K2ZnAlF7 in Imma by r2SCAN+U, scaled to measurement => Mn²⁺ luminescence energy from r2SCAN+U 2.21 eV
LiCd2GaS4 in Pmn21, No. 31 by r2SCAN+U, scaled to measurement => Mn²⁺ luminescence energy from r2SCAN+U 2.31 eV
zinc gallium sulfide (ZnGa2S4) in P-42m, No. 111 by r2SCAN+U, scaled to measurement => Mn²⁺ luminescence energy from r2SCAN+U 2.03 eV
CaInI3 in Cmcm, No. 63 by r2SCAN+U, scaled to measurement => Mn²⁺ luminescence energy from r2SCAN+U 2.00 eV
Mg2ScSbO6 in R3 by r2SCAN+U, scaled to measurement => Mn²⁺ luminescence energy from r2SCAN+U 1.77 eV
Mg4TeSe3 in Pmn21, No. 31, ion: Mn2+, site: Mg by r2SCAN+U, scaled to measurement => Mn²⁺ luminescence energy from r2SCAN+U 2.306 eV
AgZn2F5 in Cmcm by r2SCAN+U, scaled to measurement => Mn²⁺ luminescence energy from r2SCAN+U 2.11 eV
Zn4SeS3 in P-43m, No. 215 by r2SCAN+U, scaled to measurement => Mn²⁺ luminescence energy from r2SCAN+U 2.18 eV
Mg2CdWO6 in R3, No. 146 by r2SCAN+U, scaled to measurement => Mn²⁺ luminescence energy from r2SCAN+U 1.65 eV
CaGe(BO3)2 in R-3, No. 148 by r2SCAN+U, scaled to measurement => Mn²⁺ luminescence energy from r2SCAN+U 2.32 eV
Mg3CdS4 in P-43m, No. 215 by r2SCAN+U, scaled to measurement => Mn²⁺ luminescence energy from r2SCAN+U 2.28 eV
Cu2Cd3Cl8 in C2/m by r2SCAN+U, scaled to measurement => Mn²⁺ luminescence energy from r2SCAN+U 1.88 eV
LiMg2IO6 in R3 by r2SCAN+U, scaled to measurement => Mn²⁺ luminescence energy from r2SCAN+U 1.67 eV
ZnSb2O4 in P42/mbc by r2SCAN+U, scaled to measurement => Mn²⁺ luminescence energy from r2SCAN+U 1.64 eV
Ba2SrWO6 in R-3, No. 148 by r2SCAN+U, scaled to measurement => Mn²⁺ luminescence energy from r2SCAN+U 1.97 eV
low-pressure magnesium boronitride by r2SCAN+U, scaled to measurement => Mn²⁺ luminescence energy from r2SCAN+U 2.25 eV